Compound & System & Theory & Remark & Mean length of the stretching bonds [Å] & Cartesian force constant between the bond's two atoms (along the bond) [eV/Å²] \\
\hline
α-cristobalite SiO$_2$(101) with a single-silanol density of 4.9 nm⁻² & band of the O-H stretch of OH bonded to Ru (one mode per cell) at the reacting site after the step O-Ru(C5H5)* + H2O + H2O → O-Ru(OH)* + CpH + H2O (earlier: RuCp2 binds at O-H and loses Cp as CpH), in-plane cell area of 1.6 nm² & r²SCAN+rVV10 & the product may have lower forms & 0.961 & 50.4 \\